Q: What does r2SCAN give for an O atom (bonded to 1 In and 2 Ga; 3.89 Å from the defect) at interstitial H (charge -1; as a hydroxyl; nearest metals In at 2.6 Å, In at 2.7 Å, Ga at 2.8 Å, In at 2.8 Å and In at 3.0 Å) in amorphous In-Ga oxide (In:Ga = 1:1) (remark: such values missed their lab check; a learned potential made the glass; the structure isn't a minimum in HSE06; metals trap two of the electrons, and in HSE06 such forms are almost never as stable as charge +1; includes a lasting rearrangement of the glass)?
A: The quadrupole coupling C_Q of ¹⁷O is 4.91 MHz and the field-gradient asymmetry η is 0.46.

Task: estimate the LAK on r2SCAN geometries result for an O atom (bonded to 3 Ga; 2.38 Å from the defect) at an O vacancy holding two H (charge 0; as two H on metals; the missing O was bonded to 3 Ga; nearest metals Ga at 1.6 Å, Ga at 1.8 Å, Ga at 2.7 Å, Ga at 2.8 Å and Ga at 3.4 Å) in am-Ga2O3 (remark: such values missed their lab check; a learned potential made the glass).
Answer: quadrupole coupling C_Q of ¹⁷O 5.43 MHz

Q: What does HSE06 on r2SCAN geometries give for an O atom (bonded to 2 Ga and 1 Zn; 3.16 Å from the defect) at interstitial H (charge -1; as H on metal; nearest metals Zn at 1.7 Å, In at 1.9 Å, Zn at 3.0 Å, Ga at 3.3 Å and Ga at 3.5 Å) in low-density non-crystalline InGaZnO4 (mass density 5.53 g/cm³) (remark: such values missed their lab check; a learned potential made the glass; usually not the lowest form at this charge)?
A: The quadrupole coupling C_Q of ¹⁷O is 4.82 MHz.

Q: What does HSE06 on r2SCAN geometries give for an O atom (bonded to 4 In at 2.14 to 2.23 Å) in amorphous 10:1:1 indium-gallium-zinc oxide (quenched, defect-free, sample ID 4) (remark: such values missed their lab check; a learned potential made the glass)?
A: The quadrupole coupling C_Q of ¹⁷O is 1.47 MHz.

Task: estimate the LAK on r2SCAN geometries result for an O atom (bonded to 2 In and 2 Ga; 3.04 Å from the defect) at interstitial H (charge +1; as a hydroxyl; nearest metals In at 2.6 Å, Zn at 2.7 Å, In at 2.7 Å, Ga at 2.7 Å and In at 2.8 Å) in amorphous In-Ga-Zn oxide (In:Ga:Zn = 3:1:1) (remark: such values missed their lab check; a learned potential made the glass).
Answer: quadrupole coupling C_Q of ¹⁷O -2.18 MHz

Task: estimate the r2SCAN result for an O atom (bonded to 2 In and 2 Zn; 3.07 Å from the defect) at an O vacancy holding one H (charge -1; as H on metal; the missing O was bonded to 2 In and 2 Zn; nearest metals Zn at 1.9 Å, Zn at 2.0 Å, In at 2.2 Å, In at 2.4 Å and Zn at 3.3 Å) in a-InZnO (In:Zn = 1:2) (remark: such values missed their lab check; a learned potential made the glass; it may ionize in a larger cell; metals trap two of the electrons, and in HSE06 such forms are almost never as stable as charge +1).
Answer: quadrupole coupling C_Q of ¹⁷O 1.89 MHz and field-gradient asymmetry η 0.58

Q: What does HSE06 on r2SCAN geometries give for an O atom (neighbours In at 2.07 Å (which has 4 O), In at 2.15 Å (6 O), In at 2.20 Å (6 O); 2.83 Å from the defect) at an O vacancy (charge 0; the missing O was bonded to 2 In and 1 Ga; nearest metals Ga at 1.6 Å, In at 2.0 Å, In at 2.2 Å, Ga at 3.0 Å and In at 3.5 Å) in amorphous In-Ga oxide (In:Ga = 3:1) (remark: such values missed their lab check; a learned potential made the glass)?
A: The quadrupole coupling C_Q of ¹⁷O is 2.81 MHz and the field-gradient asymmetry η is 0.53.

Task: estimate the r2SCAN with semicore states result for an O atom (bonded to 3 In at 2.07 to 2.22 Å) in a-InZnO (In:Zn = 5:1) (quenched, defect-free, sample ID 2) (remark: such values missed their lab check; a learned potential made the glass).
Answer: quadrupole coupling C_Q of ¹⁷O 4.16 MHz